When Li2TaNbO6 (R3) is calculated with SCAN (remark: doubtful: it includes the strain energy of another functional's geometry), the heat of formation is -2.94 eV per atom.
When GeSi₅W₃ (Cm) is calculated with DFT (PBEsol), the heat of formation is -0.36 eV per atom.
When Br₅ClK₂W (I4mm) is calculated with SevenNet-l3i5 (machine-learned potential), the heat of formation is -1.19 eV per atom.
We ran DFT (PBE) on the Pt-Ga compound Pt₂Ga₃ (P3̄m1) (remark: doubtful: it includes the strain energy of another functional's geometry) and found that its heat of formation is -0.57 eV per atom.
We ran DFT (PBEsol) on ordered AlAs₀.₂₅P₀.₇₅ (Pm3̄m) and found that its heat of formation is -0.32 eV per atom.
We ran r2SCAN+D3(BJ) on a sheet of GeSe₆Sn₂ (C2/m) (layer number N = 1) (remark: doubtful: it includes the strain energy of another functional's geometry) and found that its heat of formation is -0.26 eV per atom.
We ran DFT (LDA) on CdCuO₈SSe (Cm) (remark: doubtful: it includes the strain energy of another functional's geometry) and found that its heat of formation is -1.10 eV per atom.
We ran DFT (PBEsol) on Ga2AlAs3 (Cm) and found that its heat of formation is -0.35 eV per atom.